Q: What does B3LYP-D4/C-PCM give for the third transition state in the aqueous cleavage of the Si-Si bond of SiH2-SiH2 in the ring SiH2(SiH2)4 (a cluster model of amorphous silicon) by OH⁻ (3 further explicit waters, etchant at 1 mol/L, associative path; at this point: H transfer)?
A: The d(Si–Si) for the bond to the leaving group is 4.022 Å and the magnitude of the imaginary vibrational frequency is 1063 cm^-1.

Task: estimate the B3LYP-D4/C-PCM result for the fourth transition state in the aqueous cleavage of the Si-Si bond of SiF3-SiF3 (a cluster model of silicon) by HF2⁻ (3 further explicit waters, etchant at 1 mol/L, associative path; at this point: 2 H transfers).
Answer: d(Si–Si) for the bond to the leaving group 4.364 Å and magnitude of the imaginary vibrational frequency 365 cm^-1

Q: What does ωB97X-D3(BJ) give for the reactant complex of the gas-phase oxidative addition Mo(EtCp)2 + Si2H6 → Mo(EtCp)2(SiH3)2 (triplet)?
A: The scissile Si–Si bond distance is 2.33 Å, the Mayer BO for the Si-Si bond that undergoes cleavage is 0.94, the molybdenum–silicon distance of the shorter bond formed during the reaction is 4.32 Å, the MBO of the shorter Mo–Si bond formed by the reaction is 0.00, the Mo–Si distance for the longer bond formed in the reaction is 4.38 Å and the MBO of the longer Mo–Si bond formed by the reaction is 0.00.

Q: What does B3LYP-D4/C-PCM give for the second transition state in the aqueous oxidation of the Si-Si bond of Si(OH)3-SiF3 (a cluster model of silicon) by peracetic acid (3 further explicit waters, etchant at 1 mol/L, multistep oxidation; at this point: Si-O forms, Si-Si breaks, O-O breaks and H transfer)?
A: The d(Si–Si) for the bond to the leaving group is 2.436 Å, the magnitude of the imaginary vibrational frequency is 428 cm^-1, the Si···O distance for the bond being formed is 2.493 Å and the forming bond–leaving group bond angle is 41 °.

Q: What does B3LYP-D4/C-PCM give for the second intermediate in the aqueous cleavage of the Si-Si bond of SiH2(OH)-SiH3 (a cluster model of silicon) by OH⁻ with N(CH3)4⁺ (3 further explicit waters, etchant at 1 mol/L, its parts already together, associative path; at this point: with the bond broken and a new group on the center)?
A: The d(Si–Si) for the bond to the leaving group is 4.226 Å.

Q: What does B3LYP-D4/C-PCM give for the second intermediate in the aqueous cleavage of the Si-Si bond of SiH2(NH2)-SiH3 (a cluster model of silicon-rich nitride) by HF2⁻ (3 further explicit waters, etchant at 1 mol/L, associative path; at this point: adduct)?
A: The d(Si–Si) for the bond to the leaving group is 2.419 Å.

Task: estimate the B3LYP-D4/C-PCM result for the intermediate in the aqueous cleavage of the Si-Si bond of SiF3-SiH2BH3⁻ (a cluster model of boron-doped silicon) by water (3 further explicit waters, in pure water, associative path; at this point: adduct).
Answer: d(Si–Si) for the bond to the leaving group 2.347 Å, Si–O bond distance (new bond) 1.712 Å and new bond–leaving group bond angle 124 °

Task: estimate the B3LYP-D4/C-PCM result for the third transition state in the aqueous cleavage of the Si-Si bond of Si(OH)F-Si on an edge of a ten-atom cage cut from silicon and capped with H, as on a (100) face (a cluster model of silicon) by F⁻ with NH4⁺ (3 further explicit waters, etchant at 1 mol/L, its parts already together, associative path; at this point: H transfer).
Answer: d(Si–Si) for the bond to the leaving group 4.111 Å and magnitude of the imaginary vibrational frequency 665 cm^-1

Task: estimate the B3LYP-D4/C-PCM result for the first transition state in the aqueous oxidation of the Si-Si bond of SiF3-Si(GeH3)3 (a cluster model of SiGe) by H2O2 (3 further explicit waters, etchant at 1 mol/L, multistep oxidation; at this point: Si-O forms and H transfer).
Answer: d(Si–Si) for the bond to the leaving group 2.342 Å, magnitude of the imaginary vibrational frequency 399 cm^-1, Si···O distance for the bond being formed 1.904 Å and forming bond–leaving group bond angle 92 °

Task: estimate the B3LYP-D4/C-PCM result for the second transition state in the aqueous oxidation of the Si-Si bond of SiH2-Si on an edge of a ten-atom cage cut from silicon and capped with H, as on a (100) face (a cluster model of silicon) by peracetic acid with HF (3 further explicit waters, etchant at 1 mol/L, its parts already together, multistep oxidation; at this point: Si-O forms, Si-Si breaks and O-O breaks).
Answer: d(Si–Si) for the bond to the leaving group 2.435 Å and magnitude of the imaginary vibrational frequency 437 cm^-1

Q: What does ωB97X-D3(BJ) give for the gas-phase silylation RhCl3 + Si2Cl6 → Rh(SiCl3)Cl2 + SiCl4?
A: The reacting Si–Si bond distance in reactant 2 is 2.31 Å, the MBO(Si–Si) for the reacting bond in the second reactant is 0.90 and the partial atomic charge (Hirshfeld) on the reacting silicon of the second reactant is 0.24 e.

Task: estimate the B3LYP-D4/C-PCM result for the second intermediate in the aqueous cleavage of the Si-Si bond of SiF3-SiH2OH (a cluster model of silicon) by OH⁻ (3 further explicit waters, etchant at 1 mol/L, associative path; at this point: with the bond broken and a new group on the center).
Answer: d(Si–Si) for the bond to the leaving group 4.931 Å

Task: estimate the B3LYP-D4/C-PCM result for the intermediate in the aqueous oxidation of the Si-Si bond of SiH2-SiH2 in the ring SiH2(SiH2)5 (a cluster model of amorphous silicon) by H2O2 (3 further explicit waters, etchant at 1 mol/L, multistep oxidation; at this point: adduct).
Answer: d(Si–Si) for the bond to the leaving group 2.363 Å, Si–O bond distance (new bond) 1.983 Å and new bond–leaving group bond angle 85 °

Q: What does B3LYP-D4/C-PCM give for the fourth transition state in the aqueous cleavage of the Si-Si bond of SiF3-SiH3 (a cluster model of silicon) by F⁻ with NH4⁺ (3 further explicit waters, etchant at 1 mol/L, its parts already together, associative path; at this point: 2 H transfers)?
A: The d(Si–Si) for the bond to the leaving group is 6.005 Å and the magnitude of the imaginary vibrational frequency is 414 cm^-1.

Task: estimate the B3LYP-D4/C-PCM result for the first intermediate in the aqueous cleavage of the Si-Si bond of Si(OH)2-Si on an edge of a ten-atom cage cut from silicon and capped with H, as on a (100) face (a cluster model of silicon) by NH2O⁻ (3 further explicit waters, etchant at 1 mol/L, associative path; at this point: adduct).
Answer: d(Si–Si) for the bond to the leaving group 2.373 Å

Task: estimate the B3LYP-D4/C-PCM result for the second transition state in the aqueous cleavage of the Si-Si bond of SiH2-Si on an edge of a ten-atom cage cut from silicon and capped with H, as on a (100) face (a cluster model of silicon) by NH2O⁻ (3 further explicit waters, etchant at 1 mol/L, associative path; at this point: Si-Si breaks).
Answer: d(Si–Si) for the bond to the leaving group 4.322 Å and magnitude of the imaginary vibrational frequency 37 cm^-1

Task: estimate the ωB97X-D3(BJ) result for the gas-phase addition Nb((CH3)3CN)(N(CH3)2)3 + Si2H6 → Nb(SiH3NC(CH3)3)(N(CH3)2)3(SiH3).
Answer: d(Si–Si) of the cleaved bond in the product 4.22 Å, Mayer bond index of the former Si–Si bond in the product 0.00, newly formed Nb–Si bond distance in the product 2.61 Å, Mayer bond order of the new Nb-Si bond in the product 0.97, newly formed Si–N bond distance in the product 1.73 Å and Mayer bond order of the new Si-N bond in the product 0.98

Task: estimate the B3LYP-D4/C-PCM result for the second transition state in the aqueous oxidation of the Si-Si bond of Si(OH)2-Si on an edge of a ten-atom cage cut from silicon and capped with H, as on a (100) face (a cluster model of silicon) by H2O2 with NH3 (3 further explicit waters, etchant at 1 mol/L, its parts already together, multistep oxidation; at this point: Si-O forms, Si-Si breaks, O-O breaks and H transfer).
Answer: d(Si–Si) for the bond to the leaving group 2.513 Å and magnitude of the imaginary vibrational frequency 409 cm^-1

Task: estimate the B3LYP-D4/C-PCM result for the third transition state along the aqueous OH⁻ etching pathway of silicon, modeled as Si-Si bond cleavage in the Si(SiH₃)F₂-SiH₃ cluster (6 further explicit waters, etchant at 1 mol/L, associative path; at this point: 2 H transfers).
Answer: d(Si–Si) for the bond to the leaving group 5.722 Å and magnitude of the imaginary vibrational frequency 595 cm^-1

Task: estimate the B3LYP-D4/C-PCM result for the first intermediate in the aqueous cleavage of the Si-Si bond of SiH2-SiH2 in the ring SiH2(SiH2)5 (a cluster model of amorphous silicon) by HF2⁻ (3 further explicit waters, etchant at 1 mol/L, associative path; at this point: adduct).
Answer: d(Si–Si) for the bond to the leaving group 2.478 Å, Si–F bond distance (new bond) 1.887 Å and new bond–leaving group bond angle 177 °

Task: estimate the B3LYP-D4/C-PCM result for the intermediate in the aqueous cleavage of the Si-Si bond of SiH-Si under the dimer of a nine-atom cage cut from Si(100) and capped with H (a cluster model of silicon) by HF2⁻ (3 further explicit waters, etchant at 1 mol/L, associative path; at this point: adduct).
Answer: d(Si–Si) for the bond to the leaving group 2.471 Å, Si–F bond distance (new bond) 1.937 Å and new bond–leaving group bond angle 178 °

Q: What does B3LYP-D4/C-PCM give for the second transition structure in the aqueous cleavage of the silicon-silicon bond of Si(OH)₃-SiH₂F (a cluster model of silicon) by F⁻ (3 further explicit waters, etchant at 1 mol/L, associative path; at this point: Si-Si breaks and H transfer)?
A: The d(Si–Si) for the bond to the leaving group is 3.297 Å and the magnitude of the imaginary vibrational frequency is 77 cm^-1.